Simulation summary

θ-aluminium oxide (C2/m), F-H pair (F(O)–H(i)), in its lowest form at each charge | HSE06 hybrid DFT (remark: not checked against measurements) | formation energy change ΔE_form of the defect in charge state 0 for a -1.5% hydrostatic change in cell volume 115 meV | formation energy change ΔE_form of the defect in charge state 0 for a +1.5% hydrostatic change in cell volume -111 meV | E_form(ε_biax = -2%) − E_form(ε_biax = 0), (001) plane, q = 0 138 meV | E_form(ε_biax = +2%) − E_form(ε_biax = 0), (001) plane, q = 0 -119 meV | formation energy change ΔE_form of the defect in charge state 0 (uniaxial stress ∥ [100], -1% strain) 46 meV | formation energy change ΔE_form of the defect in charge state 0 (uniaxial stress ∥ [100], +1% strain) -40 meV
monoclinic hafnium dioxide (P21/c), Si-H pair (Si(Hf)–H(i)), in its lowest form at each charge | HSE06 hybrid DFT (remark: not checked against measurements) | ΔE_f (q = -1, E_F = E_VBM) at a hydrostatic volume change ΔV/V_0 = -1.5% 181 meV | ΔE_f (q = -1, E_F = E_VBM) at a hydrostatic volume change ΔV/V_0 = +1.5% -159 meV | formation energy at -2% (001) biaxial strain relative to the unstrained crystal, charge state -1, Fermi level at the valence band maximum 191 meV | formation energy at +2% (001) biaxial strain relative to the unstrained crystal, charge state -1, Fermi level at the valence band maximum -258 meV | formation energy relative to the unstrained crystal at -1% strain under [100] uniaxial stress, charge -1, Fermi energy at the valence band edge 103 meV | formation energy relative to the unstrained crystal at +1% strain under [100] uniaxial stress, charge -1, Fermi energy at the valence band edge -107 meV
4H-carborundum (P63mc), B-F pair (B(Si)–F(i)), in its lowest form at each charge | HSE06 hybrid DFT (remark: the pair may not be bound; not checked against measurements) | ΔE_f (q = -2, E_F = E_VBM) at a hydrostatic volume change ΔV/V_0 = -1.5% 68 meV | ΔE_f (q = -2, E_F = E_VBM) at a hydrostatic volume change ΔV/V_0 = +1.5% -69 meV | formation energy at -2% (001) biaxial strain relative to the unstrained crystal, charge state -2, Fermi level at the valence band maximum -35 meV | formation energy at +2% (001) biaxial strain relative to the unstrained crystal, charge state -2, Fermi level at the valence band maximum -353 meV | change in defect formation energy at -1% strain under uniaxial stress along [100] for charge state -2, most favorable orientation, Fermi level at the VBM -109 meV | change in defect formation energy at +1% strain under uniaxial stress along [100] for charge state -2, most favorable orientation, Fermi level at the VBM -105 meV
sinoite (disilicon dinitride oxide), O-vacancy pair (O(N)–V(Si)), in its lowest form at each charge | HSE06 hybrid DFT (remark: not checked against measurements) | ΔE_f (q = -1, E_F = E_VBM) at a hydrostatic volume change ΔV/V_0 = -1.5% -126 meV | ΔE_f (q = -1, E_F = E_VBM) at a hydrostatic volume change ΔV/V_0 = +1.5% 131 meV | formation energy at -2% (001) biaxial strain relative to the unstrained crystal, charge state -1, Fermi level at the valence band maximum -36 meV | formation energy relative to the unstrained crystal at -1% strain under [100] uniaxial stress, charge -1, Fermi energy at the valence band edge 30 meV | formation energy relative to the unstrained crystal at +1% strain under [100] uniaxial stress, charge -1, Fermi energy at the valence band edge -49 meV
HfSiO4 (I41/amd), Si on Hf's site, in its lowest form at each charge | HSE06 hybrid DFT (remark: not checked against measurements) | ΔE_f (q = -2, E_F = E_VBM) at a hydrostatic volume change ΔV/V_0 = -1.5% 218 meV | ΔE_f (q = -2, E_F = E_VBM) at a hydrostatic volume change ΔV/V_0 = +1.5% -240 meV | formation energy at -2% (001) biaxial strain relative to the unstrained crystal, charge state -2, Fermi level at the valence band maximum 304 meV | formation energy at +2% (001) biaxial strain relative to the unstrained crystal, charge state -2, Fermi level at the valence band maximum -429 meV | change in defect formation energy at -1% strain under uniaxial stress along [100] for charge state -2, most favorable orientation, Fermi level at the VBM 72 meV | change in defect formation energy at +1% strain under uniaxial stress along [100] for charge state -2, most favorable orientation, Fermi level at the VBM -102 meV
B20 cobalt monosilicide (P213), Pd-for-Co substitution | DFT (PBEsol) (remark: not checked against measurements) | formation energy change ΔE_form for a -1.5% hydrostatic change in cell volume 140 meV | formation energy change ΔE_form for a +1.5% hydrostatic change in cell volume -134 meV | formation energy shift under -2% in-plane biaxial strain on (001) 239 meV | formation energy shift under +2% in-plane biaxial strain on (001) -206 meV | ΔE^f (σ ∥ [100], ε = -1%) 41 meV | ΔE^f (σ ∥ [100], ε = +1%) -39 meV
α-quartz silicon dioxide, interstitial N, in its lowest form at each charge | HSE06 hybrid DFT (remark: the supercell may bias an open shell's anisotropy; not checked against measurements) | formation energy change ΔE_form of the defect in charge state 0 for a -1.5% hydrostatic change in cell volume 35 meV | formation energy change ΔE_form of the defect in charge state 0 for a +1.5% hydrostatic change in cell volume -30 meV | E_form(ε_biax = -2%) − E_form(ε_biax = 0), (001) plane, q = 0 100 meV | E_form(ε_biax = +2%) − E_form(ε_biax = 0), (001) plane, q = 0 -67 meV | change in defect formation energy at -1% strain under uniaxial stress along [100] for charge state 0, most favorable orientation 6 meV | change in defect formation energy at +1% strain under uniaxial stress along [100] for charge state 0, most favorable orientation -33 meV
Rh (metallic rhodium), substitutional Cr | DFT (PBEsol) (remark: it may have changed its form; this method missed its lab check) | formation energy change ΔE_form for a -1.5% hydrostatic change in cell volume -59 meV | formation energy shift under -2% in-plane biaxial strain on (111) -130 meV | formation energy shift under +2% in-plane biaxial strain on (111) 90 meV